Calculated properties

TaN (P-62m), In migration by the interstitial mechanism; RPBE on r2SCAN geometries (remark: not checked against measurements); activation energy for migration in the [001] direction: 2.65 eV; activation energy for migration in three dimensions: 3.13 eV
monoclinic hafnium(IV) oxide, ($\mathrm{Nb_{Hf}}$ + $\mathrm{H_{i}}$) complex, spin state with total moment 1 μB for defect charge +1 and 0 μB for defect charge 0, metastable form of the defect at charge +1; DD-r2SCAN (remark: a lower electronic state was found; one vibration describes it poorly; such barriers missed their lab check, and real ones can be far lower); classical electron capture barrier at charge +1 from the configuration coordinate diagram: 0.00 eV; activation barrier for capture of an electron at charge +1, Marcus model: 0.00 eV
CH$_{3}$C(CH$_{2}$)NCHCH* → CH$_{2}$C(CH$_{2}$)NCHCH* + H* on the Ni/Si-terminated NiSi(010) surface (lattice parameters b < a < c); harmonic transition-state theory on r2SCAN+rVV10//rev-vdW-DF2 (remark: the same calculation in rev-vdW-DF2 missed its lab check on barriers); decadic logarithm of the forward rate coefficient in s⁻¹ at 200 °C: 5.7; decadic logarithm of the forward rate coefficient in s⁻¹ at 300 °C: 6.9; decadic logarithm of the forward rate coefficient in s⁻¹ at 400 °C: 7.7; log10 of the reverse rate constant in s⁻¹ at 300 °C, per site at unit coverages: 4.0
ruthenia (RuO$_{2}$) (#136), $\mathrm{F_{i}}$, lowest-energy site, F coordinated by 3 Ru and 4 O, host O pushed off lattice sites; r2SCAN meta-GGA (remark: run without spin, though r2SCAN would give the crystal moments; rough, from a coarse k-mesh); V$_{rel}$: 1.5 Å3